Crystal, System, Method, Remark, Result
dissociation of adsorbed HI into H* and I* on Mo(321) at an I precoverage of 6.3 nm⁻², supercell area of 1.11 nm², harmonic transition-state theory on r²SCAN+rVV10//rev-vdW-DF2, the same calculation in rev-vdW-DF2 missed its lab check on clean surfaces' barriers, "log10 of the site-normalized backward rate constant in s⁻¹ at unit coverages, 300 °C -4.5"
SiHCl3* → SiHCl2* + Cl* on a CoSi(100) slab (Co/Si-terminated) with a preadsorbed Cl coverage of 8.5 nm⁻², supercell area of 1.17 nm², harmonic transition-state theory on rev-vdW-DF2, "this method missed its lab check on clean surfaces' barriers; the surface itself rearranges; the layer rearranges into a higher form than its reference, and a lower one may exist; the saddle has no imaginary mode on a rigid slab", "log10 of the site-normalized backward rate constant in s⁻¹ at unit coverages, 300 °C 7.9"
"Si3H8* → SiH3SiHSiH3* + H* (MnP-type RhSi(011), b < a < c, Si-terminated, precovered with 12.6 Si nm⁻²)", supercell area of 1.58 nm², harmonic transition-state theory on RPBE//rev-vdW-DF2, the search may have missed a lower arrangement of the layer, "log10 of the site-normalized backward rate constant in s⁻¹ at unit coverages, 300 °C 2.4; common logarithm of the reaction probability per molecule striking the surface from the gas at 300 °C -10.1"
surface reaction between WF6* and Si(CH3)3* giving WF5* and SiF(CH3)3* on tungsten (110), -, harmonic transition-state theory on r²SCAN+rVV10//rev-vdW-DF2, "the same calculation in rev-vdW-DF2 missed its lab check on barriers; the path may rise further; a lower path, on which other bonds change too, may exist; only an estimate, as no saddle converged; further bonds break past the saddle", "log10 of the site-normalized backward rate constant in s⁻¹ at unit coverages, 300 °C -5.9"